First-principles data

Q: What does HSE06 give for a Ga atom (bonded to 4 O at 1.83 to 1.95 Å; at the interface) in a stack of a-Al2O3 on a-InGaZn4O7 (remark: one small model of the interface)?
A: The intrinsic-atomic-orbital (IAO) charge of Ga (ground state) is 1.13 e.

Q: What does HSE06 give for a Ga atom (bonded to 5 O at 1.83 to 2.04 Å; 2.6 Å from the defect's centre; 1.0 Å into the amorphous InGaZnO4 from the interface) at interstitial H (charge +1; 0.5 Å into the amorphous HfO2 from the interface) in a stack of amorphous HfO2 on amorphous InGaZnO4 (remark: one small model of the interface)?
A: The intrinsic-atomic-orbital (IAO) charge of Ga (ground state) is 1.04 e.

Q: What does HSE06 give for a Ga atom (bonded to 5 O at 1.83 to 2.17 Å; 6.5 Å into the amorphous InGaZnO4 from the interface) in a stack of amorphous SiO2 on amorphous InGaZnO4 (remark: one small model of the interface)?
A: The intrinsic-atomic-orbital (IAO) charge of Ga (ground state) is 1.08 e.

Task: estimate the HSE06 result for a Ga atom (bonded to 4 P at 2.36 Å; 2.7 Å into the GaP from the interface) in a stack of coherently strained GaP on (001) silicon (remark: one small model of the interface).
Answer: intrinsic-atomic-orbital (IAO) charge of Ga (ground state) 0.12 e

Task: estimate the HSE06 result for a Ga atom (bonded to 4 O at 1.82 to 1.92 Å; 7.0 Å into the amorphous InGaZn4O7 from the interface) in a stack of a-HfO2 on a-InGaZn4O7 (remark: one small model of the interface).
Answer: intrinsic-atomic-orbital (IAO) charge of Ga (ground state) 0.99 e

Task: estimate the HSE06 result for a Ga atom (bonded to 4 N at 1.95 to 1.97 Å; 1.6 Å into the Al0.25Ga0.75N from the interface at the N face (000-1) of Al0.25Ga0.75N) in a stack of Al2O3/Al0.25Ga0.75N(0001) (remark: one small model of the interface; the glass has partly ordered).
Answer: intrinsic-atomic-orbital (IAO) charge of Ga (ground state) 0.83 e

Task: estimate the HSE06 result for a Ga atom (bonded to 4 N at 1.95 to 1.96 Å; 6.1 Å into the Al0.25Ga0.75N from the interface at the N face (000-1) of GaN) in a stack of pseudomorphic Al0.25Ga0.75N/GaN(0001) (remark: one small model of the interface; the alloy is an ordered stand-in).
Answer: intrinsic-atomic-orbital (IAO) charge of Ga (ground state) 0.85 e

Task: estimate the HSE06 result for a Ga atom (bonded to 1 H at 1.54 Å and 3 O at 1.81 to 1.87 Å; bonded to the added H; 2.8 Å into the amorphous SiO2 from the interface at the N face (000-1) of GaN) at interstitial H (charge -1; 4.0 Å into the amorphous SiO2 from the interface at the N face (000-1) of GaN) in a stack of slab of GaN with SiO2-covered polar faces (remark: one small model of the interface; atoms move off their sites).
Answer: intrinsic-atomic-orbital (IAO) charge of Ga (ground state) 0.91 e

Q: What does HSE06 give for a Ga atom (bonded to 4 O at 1.82 to 1.89 Å; 4.6 Å into the β-Ga2O3 from the interface) in a stack of a-SiO2 on (001)-oriented β-Ga2O3 (remark: one small model of the interface)?
A: The intrinsic-atomic-orbital (IAO) charge of Ga (ground state) is 1.14 e.

Task: estimate the HSE06 result for a Ga atom (bonded to 4 As at 2.48 to 2.49 Å; 9.1 Å into the In0.5Ga0.5As from the interface) in a stack of Al2O3/In0.5Ga0.5As(110) (remark: one small model of the interface; the alloy is an ordered stand-in).
Answer: intrinsic-atomic-orbital (IAO) charge of Ga (ground state) 0.10 e

Task: estimate the HSE06 result for a Ga atom (bonded to 4 O at 1.84 to 1.91 Å; 3.1 Å into the amorphous In3GaZn2O8 from the interface) in a stack of a-Al2O3 on a-In3GaZn2O8 (remark: one small model of the interface).
Answer: intrinsic-atomic-orbital (IAO) charge of Ga (ground state) 1.06 e